Simulation summary

1. Fe8Sn2B3 in #59: r²SCAN B 2p orbital occupancy per atom 2.8, EF-referenced center of mass of the occupied B 2p partial DOS -5.23 eV
2. La2Pt4InSn in #164: r²SCAN La 5d orbital occupancy per atom 2.1, EF-referenced center of mass of the occupied La 5d partial DOS -2.91 eV, La 4f orbital occupancy per atom 0.2, EF-referenced center of mass of the occupied La 4f partial DOS -2.38 eV, Pt 5d orbital occupancy per atom 9.0, EF-referenced center of mass of the occupied Pt 5d partial DOS -3.22 eV
3. La2Ni4Ge3Sb in #115: r²SCAN Sb 5p orbital occupancy per atom 3.4, EF-referenced center of mass of the occupied Sb 5p partial DOS -4.11 eV
4. La5AgSi3 in #189: r²SCAN La 5d orbital occupancy per atom 2.1, EF-referenced center of mass of the occupied La 5d partial DOS -1.83 eV, La 4f orbital occupancy per atom 0.2, EF-referenced center of mass of the occupied La 4f partial DOS -1.25 eV, Ag 4d orbital occupancy per atom 9.7, EF-referenced center of mass of the occupied Ag 4d partial DOS -5.21 eV
5. ordered Sc2Te2.5S0.5 in #12: r2SCAN+rVV10 Sc 3d orbital occupancy per atom 1.7, EF-referenced center of mass of the occupied Sc 3d partial DOS -2.64 eV, Te 5s orbital occupancy per atom 1.8, EF-referenced center of mass of the occupied Te 5s partial DOS -10.84 eV, Te 5p orbital occupancy per atom 4.6, EF-referenced center of mass of the occupied Te 5p partial DOS -2.37 eV
6. RbCeNiF6 in P-31c: r2SCAN+U Ni 3d orbital occupancy per atom 8.1, band center ε_3d − E_VBM of occupied Ni states -4.43 eV, F 2p orbital occupancy per atom 5.6, band center ε_2p − E_VBM of occupied F states -5.41 eV
7. TlMgAuSe2 in #13: r2SCAN+rVV10 Tl 6s orbital occupancy per atom 1.9, band center ε_6s − E_VBM of occupied Tl states -4.59 eV, Tl 6p orbital occupancy per atom 0.9, Au 5d orbital occupancy per atom 9.6, band center ε_5d − E_VBM of occupied Au states -3.36 eV, Se 4p orbital occupancy per atom 4.9
8. Rb2BiPuTe4 in #10: r2SCAN+rVV10 Pu 5f orbital occupancy per atom 5.3, band center ε_5f − E_VBM of occupied Pu states -0.78 eV, Te 5s orbital occupancy per atom 1.7, band center ε_5s − E_VBM of occupied Te states -10.38 eV, Te 5p orbital occupancy per atom 4.7, band center ε_5p − E_VBM of occupied Te states -1.91 eV